Task: estimate the PBEsol result for BaO3Si (Pm-3m, #221) (at the lattice parameters of SrSiO3).
Answer: frequency of the lowest Γ-point optical mode (negative values denote imaginary frequencies) 304.4 1/cm

Task: estimate the SevenNet-0+D3(BJ) (machine-learned potential) result for LaO8Ta2Y (P2, #3).
Answer: cell volume per atom 13.1 Å³ per atom

Q: What does rVV10 give for InSc2Zn (Fm-3m, #225)?
A: The cell volume per atom is 20.9 Å³ per atom.

Task: estimate the HSE06 result for BaO6TiW (P312, #149).
Answer: frequency of the lowest Γ-point optical mode (negative values denote imaginary frequencies) -102.3 1/cm

Task: estimate the PBEsol result for In2N7Sc3Y2 (R3m, #160) ((0001) plane strained biaxially by -3%).
Answer: cell volume per atom 11.9 Å³ per atom

Task: estimate the r2SCAN result for HfO8SrV2 (C2/m, #12) (ε_[001] = -0.75%, uniaxial) (remark: without LO-TO splitting).
Answer: highest phonon wavenumber at q = 0 (without LO–TO splitting) 974 1/cm

Q: What does r2SCAN give for TaNO (C2/m)?
A: The frequency of the lowest Γ-point optical mode (negative values denote imaginary frequencies) is 71.75 1/cm.

Task: estimate the PBEsol result for CdInRh2 (Fm-3m, #225).
Answer: cell volume per atom 16.0 Å³ per atom

Task: estimate the PBEsol result for CuGaHg2S3Se (P1, #1).
Answer: S-wave velocity of the polycrystalline material 1.872 km s⁻¹ and θD from elastic constants 222.6 K

Q: What does PBEsol give for LuZr4 (I4/m, #87)?
A: The electron-phonon resistivity at 300 K is 56.7 uOhm cm.

Task: estimate the optB88-vdW result for AlRuGa (Cmcm) (remark: doubtful: it includes the strain energy of another functional's geometry).
Answer: E_form -0.47 eV per atom

Q: What does PET-MAD-S 1.6 (machine-learned potential) give for B2 AlRu (Pm-3m, #221) ((110) plane strained biaxially by +1.5%)?
A: The frequency of the lowest Γ-point optical mode (negative values denote imaginary frequencies) is 289.8 1/cm.

Q: What does PET-OMAD-S (machine-learned potential) give for BiO2SY (P3m1, #156) (remark: without LO-TO splitting)?
A: The highest phonon wavenumber at q = 0 (without LO–TO splitting) is 439 1/cm.

Q: What does HSE06 give for Ag2CaSr (Fm-3m, #225)?
A: The cell volume per atom is 28.8 Å³ per atom.

Q: What does PBEsol give for Cu2HgGeS2Te2 (Fmm2) (+1.6% biaxial strain in the (010) plane) (remark: without LO-TO splitting)?
A: The highest phonon wavenumber at q = 0 (without LO–TO splitting) is 289 1/cm.

Q: What does PBEsol give for Ge2LaPdZn (I-4m2, #119) ((110) plane strained biaxially by +2%)?
A: The cell volume per atom is 19.2 Å³ per atom.

Q: What does r2SCAN+D3(BJ) give for Al4S2SeTe (R3m, #160) (at 4 gigapascals) (remark: without LO-TO splitting)?
A: The highest phonon wavenumber at q = 0 (without LO–TO splitting) is 495 1/cm.

Task: estimate the r2SCAN result for Ge3LaPt (I4mm, #107).
Answer: unit-cell parameter a 4.533 Å, lattice parameter c 9.883 Å, ρ 9.025 g/cc and average distance from each atom to its closest neighbor 2.639 Å

Task: estimate the r2SCAN+rVV10 result for GaSSb3Te5 (R3m, #160) (at 1 gigapascals) (remark: without LO-TO splitting).
Answer: highest phonon wavenumber at q = 0 (without LO–TO splitting) 222 1/cm

Task: estimate the BEEF-vdW result for Ag2HgGeTe4 (I-42m).
Answer: cell volume per atom 34.4 Å³ per atom

Q: What does r2SCAN give for NaKPdC2 (P3m1)?
A: The E_form is -0.06 eV per atom.

Task: estimate the LDA result for Mg2OSc6 (Fm-3m, #225).
Answer: VRH Poisson's ratio 0.238, longitudinal wave velocity of the polycrystalline aggregate 6.439 km s⁻¹, S-wave velocity of the polycrystalline material 3.778 km s⁻¹ and θD from elastic constants 463.7 K

Q: What does r2SCAN give for Cd3MgTe7Zn3 (R3m, #160)?
A: The ρ is 5.358 g/cc, the average distance from each atom to its closest neighbor is 2.713 Å, the unit-cell parameter a is 4.484 Å, the lattice parameter c is 77.48 Å and the average of the 4 shortest interatomic distances from the Te site is 2.755 Å.

Q: What does LDA give for Ca3Lu2Ni6Y (Cmmm, #65)?
A: The DOS within ~0.4 eV of EF is 0.587 states/eV per atom.